Computed values

beta-silicon nitride, complex formed by a vacancy on the nitrogen sublattice and a hydrogen interstitial, charge -3, spin 1/2, on the N site with 3 Si at a mean 1.74 Å, about Cs symmetry, nucleus: N with 3 Si at 1.71 to 1.83 Å, 3.63 Å from the atom with the most spin, mean of 2 alike | PBEsol on HSE06 geometries | ¹⁴N Fermi contact hyperfine constant: 33.5 MHz | ¹⁴N anisotropic hyperfine constant b (A∥ = a + 2b): 1.25 MHz | ¹⁴N quadrupole coupling constant e²qQ/h: -2.14 MHz | atomic spin population (Voronoi partitioning): 0.044 electrons
clean Mo(110), MoOCl4 adsorbed on a full inhibitor layer of trimethoxy(propyl)silane (bound by Si(nPr)(OMe)3 → SiC5H13O2* + CH2O* + ½ H2; 2.0 per nm²), lateral cell area: 1.54 nm² | r2SCAN+rVV10 (remark: not checked against measurements) | adsorption energy of the intact molecule, negative when bound: -4.06 eV
pristine bixbyite In2O3(111) surface, ligand transfer O* + Hacac → O-H* + acac*, which hands acac to a top In atom (originally bonded to 5 O), lateral cell area of 1.78 nm² | r2SCAN+rVV10 | q_Bader(In, reacting atom) at the TS: 1.93 e | q_Bader(H, reacting atom) at the TS: 0.65 e
isolated neutral N–Re atom pair, classical trajectories on the repulsive branch of the lowest potential curve found, at the stated c.m. energy | scalar-relativistic LDA (remark: not checked against measurements) | elastic momentum-transfer cross section Qm at 100 eV: 2.60 Å² | elastic momentum-transfer cross section Qm at 300 eV: 1.65 Å² | elastic momentum-transfer cross section Qm at 1000 eV: 0.859 Å² | elastic momentum-transfer cross section Qm at 3000 eV: 0.412 Å²
TiO2:Mg (rutile, 1 Mg_Ti + 1 V_O in 8 f.u.), most stable configuration found, (001)-oriented film, 0% in-plane biaxial strain, Cm symmetry, axes of the ideal rutile cell, a ≤ b, monodomain, fixed strain, 0 K | DFT-LDA (remark: the same calculation in r2SCAN+rVV10 missed its lab check; the cell is polar, so this may be a frozen ferroelectric's response; r2SCAN+rVV10 missed a lab check of how strain shifts anatase's soft mode; undoped rutile TiO2 comes out much too soft) | out-of-plane induced polarization at 1 MV/cm (softer sense): 7.24 μC cm⁻² | energy-storage density W at 1 MV/cm normal to the film in the softer sense: 3.54 J/cm³
Si(110) covered with hydrogen except at the reacting site, band of the Ge-H stretch of GeH bonded to three Si (one mode per cell) at the reacting site before the step Cl* + H* → HCl(g) (at two bonded surface atoms (Si-Cl and Ge-H)), lateral cell size 1.3 nm² | r2SCAN+rVV10 | mean bond length ⟨r⟩ of the stretching bonds: 1.540 Å | Cartesian force constant of the bonded pair projected onto the bond axis: 14.9 eV/Å²
amorphous SiO2 with 4.1 OH per nm², etch step (*O)3Si(OH) + HF(g) + MeOH(g) → (*O)3SiF + CH3OH(g) + H2O(g) (HF replacing OH, with MeOH as the proton's relay), at a site where one Si atom starts bonded to O at 1.59, O at 1.61, O at 1.64, O at 1.65 Å, 1.45 nm² cell | transition-state theory on rev-vdW-DF2//r2SCAN+rVV10 (remark: r2SCAN+rVV10 missed its lab check on barriers; one patch of a glass that a learned potential made; one site of one small amorphous model; the products lie above the transition state; the surface is metastable, as it has a lower form) | log10(k/s⁻¹) from the adsorbed state at 25 °C: -4.4 | log10(k/s⁻¹) from the adsorbed state at 250 °C: 2.6 | log10(k/s⁻¹) from the adsorbed state at 600 °C: 6.3
non-crystalline In–Ga–Zn oxide with [In]:[Ga]:[Zn] = 4:1:1, O atom (bonded to 4 In; 3.76 Å from the defect) at interstitial H (charge -1; as a hydroxyl; nearest metals In at 2.6 Å, In at 2.6 Å, Zn at 2.7 Å, In at 2.8 Å and In at 2.8 Å) | DFT (r2SCAN) (remark: not checked against measurements; a learned potential made the glass; metals trap two of the electrons, and in HSE06 such forms are almost never as stable as charge +1; without the cell's charged background, about 0.2 eV higher per unit of positive charge; with the core hole its sign may differ) | initial-state O 1s core-level binding energy shift relative to the O average in the defect-free film: -0.01 eV | initial-state ΔBE(O 1s) vs. the same atom without the defect: 0.15 eV
gaseous CoCp(PH3), name: (cyclopentadienyl)(phosphine)cobalt | ωB97M-V//ωB97X-D3(BJ) | r.m.s. radius of the attached electron's orbital in the geometry-optimised anion: 1.6 Å
w-GaN:B with B at 4.17% of cation sites, (0001) film, +2% biaxial strain, one Ga46B2N48 SQS, single-domain | r2SCAN+rVV10 (remark: not checked against measurements) | elastic stiffness C11: 336 GPa | elastic stiffness C12: 107 GPa | elastic stiffness C13: 92 GPa | elastic stiffness C33: 374 GPa | elastic stiffness C44: 103 GPa
zinc blende gallium arsenide, arsenic-site chlorine, neutral, Cl relaxed off-center | DFT (PBEsol) | chlorine–gallium separation (2 closest Ga atoms neighbouring Cl or its initial position): 2.43 Å | Cl···Ga contact distance for the 3rd to 4th closest of the Ga atoms adjacent to Cl or to its site before relaxation: 2.93 Å
zircon-type ZrSiO4, zirconium-site hafnium, atoms exchanged with reservoirs of the pure elements | rev-vdW-DF2 with HSE06 band edges (remark: not checked against measurements) | formation energy (EF = Eg/2): -0.14 eV | defect charge state q (EF at midgap): 0.00 e
H adatom on Ir(111) precovered with 11.6 F atoms per nm², simulation cell of 1.03 nm² in the surface plane | RPBE//rev-vdW-DF2 (remark: the same calculation in rev-vdW-DF2 missed its lab check on clean surfaces) | formation energy referenced to gas-phase H2: -0.28 eV | change in adsorbate binding energy from the clean surface (positive = weakened, negative = strengthened): 0.10 eV
gas-phase dissociation IrCp(CO)(PMe3)⁺ → IrCp(PMe3) + CO⁺ | ωB97M-V//ωB97X-D3(BJ) (remark: not checked against measurements) | E_diss at 0 K: 10.94 eV
H-loss channel forming B(PH3)⁻ in DEA to gaseous BH(PH3) | r2SCAN-D4//ωB97X-D3(BJ) (remark: not checked against measurements) | thermochemical threshold at 0 K: 3.18 eV
amorphous HfO2 with 6.7 OH per nm², reaction O-H* + HfCl4 → O-HfCl3* + HCl at a full inhibitor layer of hexanethiol (bound by HexSH + OH* → C6H13S* + H2O; 4.2 per nm²), less one molecule per cell,, 1.19 nm² cell, gas at 10 Pa | transition-state theory on ωB97M-V//r2SCAN+rVV10 (remark: not checked against measurements; one patch of a glass that a learned potential made; the separated products may be too high; with estimated vibrations) | EA (Arrhenius) for volatile product desorption at 250 °C: 0.20 eV | log10(k_des/s⁻¹) of the gaseous product at 250 °C: 12.3
amorphous InGaZnO4, O atom (bonded to 1 In, 1 Ga and 1 Zn; to 1 In, 1 Ga and 2 Zn without the defect; 1.74 Å from the defect) at an O vacancy (charge +2; the missing O was bonded to 2 Ga and 1 Zn; nearest metals Zn at 1.8 Å, Ga at 2.2 Å, Ga at 2.3 Å, Zn at 2.9 Å and Zn at 3.4 Å) | DFT (r2SCAN) (remark: such values missed their lab check; a learned potential made the glass) | nuclear quadrupole coupling constant C_Q of ¹⁷O: 4.69 MHz | EFG tensor asymmetry: 0.07
gaseous PdCl | PBE0-D3(BJ) | Pd-L bond length (L bound through Cl): 2.232 Å | intrinsic atomic orbital charge on the central Pd: 0.51 e | central-atom Pd charge from Bader charge analysis: 0.50 e
gaseous P(CF3), name: (trifluoromethyl)phosphorus | ωB97M-V//ωB97X-D3(BJ) (remark: the singlet is spin-contaminated, so the true gap is probably about twice this) | Eel(S = 0) − Eel(S = 1): 0.41 eV
Ce-doped tetragonal ZrO2 (P42/nmc) with 6.25% of the cation sites substituted, polar-phase (111) in-plane lattice, ε∥ = -2%, this phase in its lowest-energy epitaxial orientation, single quasirandom Zr30Ce2O64 supercell | HSE06 on r2SCAN+rVV10 geometries (remark: not checked against measurements) | calculated electronic band gap (counting any defect levels): 4.28 eV
wurtzite gallium nitride [P63mc], gallium-site iron, neutral charge state, spin moment 5 μB, defect density 1×10²⁰ cm⁻³, orientationally averaged | HSE06 (partly with r2SCAN force constants) + T-matrix and Boltzmann transport (remark: the same calculation in r2SCAN missed its lab check; leaves out scattering by the defect's spin or reorientation) | lattice thermal conductivity κL at 300 K in the mass-only approximation for defect scattering: 222 W/mK | phonon thermal conductivity at 300 K with defect-induced force-constant changes but no mass difference: 224 W/mK
gas-phase reaction Mo(NtBu)2Br2 → Mo(NtBu)2Br + Br | PBE0-D3(BJ) | BDE at 298 K: 351.7 kJ/mol | ΔS_rxn at 298 K and 1 bar: 151 J/(mol K)
gaseous ZnMe2(py), name: dimethyl(pyridine)zinc | ωB97M-V without VV10//ωB97X-D3(BJ) | permanent electric dipole moment: 5.38 D
F at the Rh(111)/3C-SiC(111) coincidence interface with Si-terminated SiC, one solute atom per 0.75 nm², with SiC strained 0.7% and 0.7% to fit a 4:3 surface-cell match at 30° rotation | DFT (r2SCAN) (remark: not checked against measurements; an idealized interface, with no sites tried inside the SiC) | solute binding energy at the most stable site relative to a substitutional site in bulk Rh, negative if bound: -2.29 eV